Calculated properties

Q: What does r2SCAN meta-GGA give for Sn4TiZrHf10Ge2 in Imm2?
A: The volume per atom is 20.9 Å3/atom.

Q: What does PET-OMat-S (machine-learned potential) give for CoRh2Mo in I4/mmm?
A: The volume per atom is 13.6 Å3/atom.